DFT results

crystal  space group  functional  result
trigonal NbBS  P$\bar{3}$m1, #164  r2SCAN+rVV10  interband ε$_{2}$ at 0.5 eV 29; interband ε$_{2}$ at 0.75 eV 31; interband ε$_{2}$ at 1 eV 18; interband ε$_{2}$ at 1.25 eV 8.8; interband ε$_{2}$ at 1.5 eV 8.1; interband ε$_{2}$ at 2 eV 10
CaMo6S8  R-3  r2SCAN meta-GGA  interband ε$_{2}$ at 0.5 eV 13; interband ε$_{2}$ at 0.75 eV 5.3; interband ε$_{2}$ at 1 eV 4.0; interband ε$_{2}$ at 1.25 eV 2.7; interband ε$_{2}$ at 1.5 eV 1.6; interband ε$_{2}$ at 2 eV 7.9
tetragonal RuCoZr$_{2}$  P4/mmm, #123  r2SCAN meta-GGA  interband ε$_{2}$ at 0.5 eV 24; interband ε$_{2}$ at 0.75 eV 20; interband ε$_{2}$ at 1 eV 16; interband ε$_{2}$ at 1.25 eV 17; interband ε$_{2}$ at 1.5 eV 18; interband ε$_{2}$ at 2 eV 20
hexagonal SnPtSm  P$\bar{6}$2m, #189  r2SCAN meta-GGA  interband ε$_{2}$ at 3 eV 18; interband ε$_{2}$ at 5 eV 9.2